DFT results

| Formula | System | Method | Remark | Result |
|---|---|---|---|---|
| α-cristobalite SiO2(101) with 4.9 OCH3 per nm² | HfCl4 adsorbed, 1.63 nm² cell | r2SCAN+rVV10 | - | d(Hf_ads–O_surf), shortest 2.28 Å; maximum fractional increase in the molecule's Hf-Cl bond length upon adsorption 4 %; Q_Bader(adsorbate) -0.06 e |
| disordered RuO2 layer on Ru(0001), with 3.8 OH per nm² (a model of ruthenium's native oxide) | trichloro(cyclopentadienyl)hafnium adsorbed, 1.57 nm² cell | r2SCAN+rVV10 | a structure isn't fully relaxed; includes a change of the surface's moments; one patch of a glass that a learned potential made | d(Hf_ads–O_surf), shortest 2.07 Å; d(Cl_ads–Ru_surf), shortest 2.40 Å; d(Cl_ads–H_surf), shortest 2.11 Å; maximum fractional increase in the molecule's Hf-Cl bond length upon adsorption 12 %; Q_Bader(adsorbate) 0.22 e |
| amorphous MoO3 with 4.1 OH per nm² (a model of molybdenum's native oxide) | HfCl4 adsorbed on a full inhibitor layer of bis(dimethylamino)dimethylsilane (bound by SiMe2(NMe2)2 + H* → SiC4H12N* + C2H7N; 2.0 per nm²), less one molecule per cell,, 1.46 nm² cell | r2SCAN+rVV10 | one patch of a glass that a learned potential made | d(Hf_ads–O_surf), shortest 2.20 Å; Δz of the precursor's Hf from the undisturbed layer's top heavy atom, positive above it -0.7 Å; Q_Bader(adsorbate) -0.04 e |
| W native oxide, modeled as a-WO₃ with 4.1 OH/nm² | HfCl4 adsorbed on a full inhibitor layer of 3-hexyne (bound by hexyne + H* → C6H11*; 2.7 per nm²), 1.46 nm² periodic slab model | r2SCAN+rVV10 | one patch of a glass that a learned potential made | d(Hf_ads–O_surf), shortest 2.16 Å; Δz of the precursor's Hf from the undisturbed layer's top heavy atom, positive above it -1.2 Å; Q_Bader(adsorbate) -0.04 e |